Relaxed structures from a DFT study of the reaction O-Y(C5H5)2* + H2O → O-Y(C5H5)(OH)* + CpH (co-reactant's ligand exchange; following O-H* + YCp3 → O-Y(C5H5)2* + CpH; the grafted Y is bonded to one O and one OH of the surface) on hydroxylated bixbyite Y2O3(111), with 3.1 bridging OH per nm²

They can include metastable forms and reference structures, such as a clean host or a free molecule. Learned potentials proposed many of the starting structures, and made any amorphous part.

A slab (C5H17O79Y49), relaxed in r2SCAN+rVV10 with the first 49 atoms held:
150
Lattice="14.9658 0 0 -7.4829 12.9608 0 0 0 27.5" pbc="T T F"
H -1.825 3.313 6.002
H 5.525 9.718 6.001
H -3.696 12.884 6
H 0.259 6.599 6.153
H -1.896 9.438 6.152
H 1.63 9.884 6.155
O -1.912 3.443 6.949
O 5.454 9.578 6.948
O -3.539 12.894 6.947
O 0.044 6.606 7.089
O -1.782 9.615 7.089
O 1.737 9.692 7.09
O 3.625 6.319 7.573
O -3.821 6.657 7.573
O 0.195 12.936 7.573
O 10.947 0.073 7.771
O 9.253 3.142 7.771
O 2.074 3.438 7.77
O 5.58 3.372 7.772
O 7.615 6.438 7.772
O 9.425 9.44 7.77
Y -1.958 5.546 8.085
Y 3.656 8.487 8.086
Y -1.699 11.879 8.085
Y 3.739 2.058 8.239
Y 7.326 2.067 8.162
Y 11.31 2.204 8.24
Y 9.509 5.306 8.162
Y 5.612 5.577 8.162
Y 7.398 8.688 8.24
Y 1.765 5.472 8.426
Y -0.001 8.637 8.362
Y -3.624 8.691 8.426
Y 1.857 11.748 8.427
Y 0.221 2.395 8.503
Y -5.519 11.567 8.505
Y 5.295 11.95 8.504
O 1.839 0.818 8.775
O 13.334 1.179 8.775
O 7.274 10.954 8.776
O 5.481 0.798 9.087
O 11.531 4.343 9.086
O -0.264 4.528 9.118
O 5.435 7.81 9.087
O 3.69 10.464 9.118
O -3.429 10.92 9.118
O -1.657 7.545 9.301
O 1.773 7.75 9.302
O -0.12 10.617 9.302
O 7.561 2.31 10.313
O 5.695 5.237 10.314
O 9.171 5.396 10.312
O 11.017 1.917 10.476
O 3.636 2.447 10.494
O 7.797 8.588 10.491
O 2.066 5.164 10.645
O -4.045 8.585 10.64
O 1.984 12.135 10.647
O 0.241 2.163 10.737
O -5.732 11.674 10.727
O 5.503 12.077 10.724
Y 2.093 0.93 11.11
Y 13.101 1.335 11.082
Y 7.257 10.685 11.139
Y 5.605 1.338 11.194
Y 10.976 4.173 11.176
Y 5.877 7.436 11.174
Y 0.025 4.36 11.333
Y -3.739 10.781 11.318
Y 3.733 10.795 11.325
Y 7.471 4.313 11.362
Y 9.115 1.197 11.49
Y 3.97 4.439 11.523
Y 1.886 7.296 11.53
Y 9.353 7.284 11.512
Y -2.122 7.67 11.524
Y 0.216 10.912 11.545
O -0.209 6.558 11.849
O -2.012 3.486 11.927
O 1.978 9.508 11.932
O -1.761 9.881 11.917
O 4.022 0.001 11.991
O 5.502 9.467 12.013
O 7.166 0.036 12.185
O 11.317 6.139 12.237
O 3.993 6.72 12.162
O 5.765 3.236 12.407
O 9.257 3.379 12.39
O 7.405 6.331 12.401
O 13.135 0.847 13.315
O 1.627 1.045 13.337
O 7.6 11.041 13.388
O -4.066 10.631 13.515
O 3.758 11.14 13.522
O 9.485 0.807 13.589
O 0.314 4.266 13.557
O 9.513 7.816 13.626
O 3.405 4.364 13.672
O -1.918 7.762 13.839
O 1.723 7.401 13.885
O 0.177 10.603 13.861
Y 13.159 3.073 14.092
Y -0.232 6.365 14.158
Y 2.186 9.663 14.173
Y 5.652 9.918 14.217
Y -2.005 9.986 14.165
Y -3.888 12.868 14.197
Y 3.812 6.515 14.327
Y -0.052 0.119 14.414
Y 0.05 12.877 14.427
Y 1.902 2.978 14.537
Y 9.309 3.033 14.537
Y -3.75 6.546 14.47
Y 11.279 0.138 14.572
Y 5.428 3.324 14.561
Y 7.677 6.578 14.554
Y 9.163 9.75 14.578
O 7.309 2.163 14.929
O 9.411 5.244 14.943
O 5.76 5.506 14.916
O 4.047 8.62 14.878
O -1.974 12.102 14.872
O 3.826 1.922 15.015
O 11.306 2.318 15.029
O -1.945 5.05 15.144
O 7.282 8.677 15.068
O -0.211 2.243 15.42
O 5.69 11.927 15.587
O -5.709 11.994 15.583
O -3.898 8.723 15.702
O 2.005 11.935 15.687
O 0.185 6.313 16.394
H 5.763 11.763 16.532
H -5.554 12.169 16.516
O 1.795 4.02 16.577
H -3.715 8.748 16.645
H 1.94 11.795 16.635
Y -0.469 4.19 16.77
H 1.05 6.5 16.765
H 2.349 3.62 17.251
H 11.77 2.81 17.849
C 12.626 3.217 18.37
H 13.986 1.463 18.541
H -2.888 5.36 18.621
C -1.168 2.512 18.723
C -2.169 4.565 18.76
C -0.27 3.424 19.323
C -0.891 4.695 19.347
H 0.711 3.189 19.714
H -0.464 5.603 19.748

A slab (C5H17O79Y49), relaxed in r2SCAN+rVV10 with the first 49 atoms held:
150
Lattice="14.9658 0 0 -7.4829 12.9608 0 0 0 27.5" pbc="T T F"
H -1.825 3.313 6.002
H 5.525 9.718 6.001
H -3.696 12.884 6
H 0.259 6.599 6.153
H -1.896 9.438 6.152
H 1.63 9.884 6.155
O -1.912 3.443 6.949
O 5.454 9.577 6.948
O -3.539 12.894 6.947
O 0.044 6.606 7.089
O -1.782 9.615 7.089
O 1.737 9.692 7.09
O 3.625 6.319 7.573
O -3.821 6.657 7.573
O 0.195 12.936 7.573
O 10.947 0.073 7.771
O 9.253 3.141 7.771
O 2.074 3.438 7.77
O 5.58 3.372 7.772
O 7.615 6.438 7.772
O 9.425 9.44 7.77
Y -1.958 5.545 8.085
Y 3.656 8.487 8.086
Y -1.699 11.879 8.085
Y 3.739 2.058 8.239
Y 7.326 2.067 8.162
Y 11.31 2.204 8.24
Y 9.509 5.306 8.162
Y 5.612 5.577 8.162
Y 7.398 8.688 8.24
Y 1.765 5.472 8.426
Y -0.001 8.637 8.361
Y -3.624 8.691 8.426
Y 1.857 11.748 8.427
Y 0.221 2.395 8.503
Y -5.519 11.567 8.505
Y 5.295 11.95 8.504
O 1.839 0.818 8.775
O 13.335 1.179 8.775
O 7.274 10.954 8.776
O 5.481 0.798 9.087
O 11.531 4.343 9.086
O -0.263 4.528 9.118
O 5.435 7.81 9.087
O 3.69 10.464 9.118
O -3.429 10.92 9.118
O -1.657 7.545 9.301
O 1.773 7.75 9.302
O -0.12 10.617 9.302
O 7.566 2.312 10.314
O 5.679 5.236 10.317
O 9.168 5.391 10.307
O 11.025 1.929 10.481
O 3.641 2.457 10.491
O 7.783 8.579 10.471
O -4.048 8.605 10.63
O 1.989 12.138 10.65
O 0.238 2.157 10.736
O 2.053 5.163 10.658
O -5.737 11.677 10.723
O 5.498 12.077 10.728
Y 2.108 0.93 11.097
Y 13.092 1.344 11.115
Y 7.25 10.667 11.112
Y 5.612 1.34 11.196
Y 10.999 4.186 11.195
Y 5.866 7.432 11.17
Y 0.01 4.317 11.335
Y -3.743 10.794 11.317
Y 3.735 10.792 11.328
Y 7.481 4.317 11.359
Y 9.13 1.21 11.494
Y 3.965 4.438 11.532
Y 1.873 7.289 11.533
Y 9.344 7.294 11.489
Y -2.133 7.703 11.507
Y 0.225 10.928 11.546
O -0.228 6.522 11.878
O -1.753 9.912 11.896
O 4.031 0.003 11.984
O -2.011 3.482 12.015
O 1.976 9.489 11.95
O 5.489 9.455 12.004
O 7.185 0.056 12.192
O 11.308 6.192 12.178
O 3.965 6.731 12.164
O 5.764 3.245 12.406
O 9.269 3.391 12.391
O 7.39 6.331 12.392
O 13.144 0.85 13.317
O 1.661 1.067 13.3
O 7.609 10.974 13.329
O -4.047 10.638 13.513
O 3.764 11.141 13.524
O 9.524 0.828 13.594
O 0.318 4.209 13.576
O 9.472 7.85 13.584
O 3.396 4.381 13.703
O -1.884 7.82 13.809
O 0.194 10.628 13.852
O 1.668 7.363 13.993
Y -0.301 6.304 14.074
Y -1.988 10.018 14.147
Y 2.19 9.685 14.19
Y 5.658 9.904 14.214
Y -3.874 12.864 14.216
Y -0.013 0.021 14.295
Y -1.734 3.137 14.251
Y 3.82 6.531 14.327
Y -3.762 6.587 14.423
Y 0.079 12.899 14.428
Y 1.933 2.948 14.529
Y 9.358 3.053 14.545
Y 7.678 6.597 14.543
Y 11.325 0.152 14.568
Y 5.468 3.333 14.555
Y 9.173 9.763 14.585
O 7.35 2.189 14.93
O -2.081 5.213 14.868
O 9.401 5.267 14.921
O 5.753 5.523 14.926
O 4.041 8.624 14.872
O -1.942 12.128 14.868
O 3.871 1.933 14.984
O 11.348 2.32 15.088
O 7.284 8.687 15.091
O -0.111 1.997 15.436
O -5.689 11.985 15.505
O 5.733 11.909 15.551
O -3.89 8.725 15.685
O 2.027 11.921 15.681
H -5.842 12.309 16.423
H 5.948 11.803 16.484
H -3.755 8.752 16.636
H 1.978 11.809 16.634
O 1.851 3.517 16.783
H -2.337 4.201 17.116
H 2.704 3.632 17.209
Y 0.222 2.188 17.518
O 0.904 0.197 17.829
H 11.933 1.716 17.797
C -1.951 3.644 17.962
C 12.652 2.325 18.327
H -6.566 12.559 18.576
C -0.998 4.104 18.901
H -0.528 5.078 18.905
C 13.376 1.973 19.489
C -0.774 3.072 19.844
H 13.311 1.034 20.02
H -0.113 3.122 20.699
